r²SCAN gives monoclinic Na₅US₅ (space group C2/m) an electron effective mass of 9.20 m0. r2SCAN+rVV10 predicts that rhombohedral TiHTeI (space group R3m) has an electron effective mass of 1.00 m0. r²SCAN predicts that orthorhombic ErMgInS₄ (space group Imma) has an electron effective mass of 0.22 m0. r2SCAN+rVV10 gives C14H16N8O4Pt (space group P-1) an electron effective mass of 7.00 m0. r²SCAN gives trigonal Ca₆N₃IBr₂ (space group P3̄m1) an electron effective mass of 0.61 m0. r2SCAN+rVV10 gives orthorhombic KAlBr₄ (space group Pnna) an electron effective mass of 0.40 m0. r2SCAN+rVV10 gives Rb3Bi3USe8 (space group R-3m) an electron effective mass of 9.30 m0. r2SCAN+rVV10 predicts that beta-TeO₂ (space group Pbca) has an electron effective mass of 0.51 m0. r2SCAN+rVV10 gives tetragonal Cs₄Pb₃Cl₁₀ (space group I4/mmm) an electron effective mass of 0.40 m0. r²SCAN predicts that monoclinic LiSrBO₃ (space group P2₁/c) has an electron effective mass of 0.57 m0. r2SCAN+rVV10 gives RbCmPo2 (space group R-3m) an electron effective mass of 0.68 m0. r2SCAN+rVV10 predicts that rhombohedral CoAl₂Se₄ (space group R3̄m) has an electron effective mass of 6.50 m0. r²SCAN predicts that cubic Cu₆IrO₈Br (space group Fm3̄m) has an electron effective mass of 3.50 m0. r2SCAN+U gives monoclinic Li₂MnP₂O₇ (space group P2₁/c) an electron effective mass of 0.54 m0. r2SCAN+rVV10 gives monoclinic PtO₂(O₂) (space group C2/m) an electron effective mass of 2.90 m0. r2SCAN+rVV10 gives tetragonal Ca₈Bi₄H₂O (space group I4/mmm) an electron effective mass of 0.86 m0. r2SCAN+rVV10 predicts that rhombohedral ThH₂I₂ (space group R3̄m) has an electron effective mass of 2.70 m0. r²SCAN predicts that Cu4TiSe4 (space group I-42m) has an electron effective mass of 1.30 m0. r2SCAN+rVV10 gives triclinic C₆H₆KNaO₇ (space group P1̄) an electron effective mass of 13.00 m0. r2SCAN+rVV10 gives monoclinic Cd₃AsBrCl₂ (space group Pm) an electron effective mass of 0.21 m0. r2SCAN+U gives NiGaF6 (space group R-3) an electron effective mass of 23.00 m0. r2SCAN+rVV10 gives rhombohedral BaCaSbI (space group R3̄m) an electron effective mass of 0.62 m0. r2SCAN+U+rVV10 gives Tl3MnCl6 (space group P-1) an electron effective mass of 1.10 m0. r2SCAN+rVV10 predicts that Cu2NpBr6 (space group P21/c) has an electron effective mass of 47.00 m0.